Computed values

Formula, Symmetry, System, Theory, Remark, Result
ordered W0.5Mo0.5Te2, #8, "two-dimensional (2D) nanosheet, 2L", r2SCAN, -, calculated lowest direct bandgap 1.105 eV
Zr2Hf2C3N, #139, -, PBEsol, -, formation enthalpy -1.27 eV per atom
RuIrNiCu, #25, -, PBEsol, -, density of states N(E) averaged over approximately E_F ± 0.2 eV 1.013 states/eV per atom; average Fermi velocity 3.002 10⁵ m/s
GeCrTe3, -, "Al at the Ge position (Al_Ge) in a sheet, site fraction 1/6", PBE, -, vacuum work function 4.86 eV
Fe3PtPdNi(010) surface, #38, film thickness 3.7 Å, PBEsol, -, average nearest-neighbour interatomic distance 2.433 Å; geometric slab thickness excluding atomic radii 2.563 Å; minimum distance between any two atoms 2.379 Å
AuCuIn8, C222, -, PET-MAD-S 1.6 (machine-learned potential), without LO-TO splitting, highest phonon wavenumber at q = 0 (without LO–TO splitting) 164 cm⁻¹
ordered GeS0.4Te0.6(010) surface, #8, film thickness 6.0 Å, PBEsol, -, VBM depth below vacuum 4.77 eV
4H-Ge(0001) surface, -, H-terminated 13.1 Å slab, vdW-DF-C09, doubtful: it includes the strain energy of another functional's geometry, surface formation energy with respect to the bulk and H2 molecules 0.331 J/m^2
MgCd3Zn2O6, #156, -, MACE-MPA-0 (machine-learned potential), -, volume per atom 11.7 Å3/atom
Ga2AlAs3, #44, -, PBE, doubtful: it includes the strain energy of another functional's geometry, formation enthalpy -0.38 eV per atom
CsCl-type RbI(110) surface, -, film thickness 18.5 Å, PBE+D4, doubtful: it includes the strain energy of another functional's geometry, surface energy 0.18 J/m^2
Mg2AsI(11-20) surface, #160, film thickness 11.0 Å, PET-OMAD-S (machine-learned potential), -, surface energy 0.32 J/m^2
zircon-type BTaO4(100) surface, -, film thickness 9.3 Å, PBE, doubtful: it includes the strain energy of another functional's geometry, surface energy 1.13 J/m^2
SnSSe, #8, "two-dimensional (2D) nanosheet, layer count 1", optB88-vdW, doubtful: it includes the strain energy of another functional's geometry, formation enthalpy -0.35 eV per atom
ordered Hf0.5Zr0.5O2(110) surface, #88, film thickness 5.4 Å, PBE, -, average nearest-neighbour interatomic distance 2.064 Å; geometric slab thickness excluding atomic radii 4.785 Å; minimum distance between any two atoms 1.954 Å
ordered Sn0.25Ge0.5Si0.25O2, #5, -, MACE-MPA-0 (machine-learned potential), doubtful: the cell and its end members may not have kept one structure, mixing energy relative to Ge3SiO8 and Sn3SiO8 in the C2 structure 25.6 meV/atom
Ti3AlC, Pm-3m, "neutral C-on-Al antisite, 35-atom cell, from the pure elements", PBEsol, -, defect formation enthalpy ΔH_f 2.94 eV
PbRuO4(100) surface, #113, film thickness 9.5 Å, PBE, -, vacuum work function 5.33 eV
MoPb2(0001) surface, #180, film thickness 5.0 Å, PW91, doubtful: it includes the strain energy of another functional's geometry, surface energy 0.02 J/m^2
In6GaSb7, #160, "neutral In antisite on the Sb site (In_Sb) (site 5 of 7), supercell size: 42 atoms", PBE, -, average outward breathing displacement of the defect's nearest neighbours -0.025 Å; largest displacement of a host atom 0.051 Å
TaNbAl6, C2/m, "neutral Nb-on-Al antisite (next to 8 Al, 1 Nb and 3 Ta), 24-atom cell, from the pure elements", LDA, doubtful: it includes the strain energy of another functional's geometry, defect formation enthalpy ΔH_f 1.57 eV
CdIn2Se4(101) surface, #121, film thickness 15.9 Å, revTPSS, -, CBM depth below vacuum 4.85 eV
ZrSi2-type HfGe2(010) surface, -, film thickness 14.7 Å, PBE, doubtful: it includes the strain energy of another functional's geometry, surface energy 1.17 J/m^2
PtNiAl2(100) surface, #4, film thickness 9.5 Å, PBE, -, calculated VBM–CBM gap 0.00 eV
ordered Zn0.5Cd0.5CO3, #148, "neutral C-site vacancy (V_C), 40-site supercell, all Δμ = 0 relative to the elemental phases", r²SCAN+D3(BJ), -, defect formation enthalpy ΔH_f 10.05 eV
TaWCN, Pmm2, "Bi substituting for Ta, 25% Bi", r2SCAN, -, cell length a 2.902 Å; unit-cell edge length b 2.988 Å; lattice parameter c 5.166 Å; mean distance between the dopant and its 6 nearest neighbours 2.409 Å; atomic volume change ΔΩ/Ω_0 5.020 %
wurtzite MgO, #186, "neutral Li at an interstitial site (Li_i), 48-atom cell, O-rich growth conditions", rSCAN, doubtful: it includes the strain energy of another functional's geometry, defect formation enthalpy ΔH_f 1.99 eV
W2S3Se, Cm, "sheet, 3 layers", PBE+D3(BJ), doubtful, CBM depth below vacuum 4.82 eV
HfWN2, P-6m2, -, MACE-MPA-0 (machine-learned potential), -, Hill shear modulus 94.32 GPa; VRH Young's modulus 242.9 GPa; elastic tensor component C11 317.1 GPa; elastic tensor component C12 117.7 GPa; elastic tensor component C13 121.0 GPa; elastic tensor component C33 364.0 GPa
AuIn4(100) surface, #12, film thickness 9.2 Å, r²SCAN+rVV10, -, vacuum work function 4.13 eV
AgCuAl2(110) surface, #47, film thickness 10.2 Å, PBEsol, -, vacuum work function 4.48 eV
AuAl, Pnma, "(001) surface, 12.5 Å film", PBEsol, -, vacuum work function 4.37 eV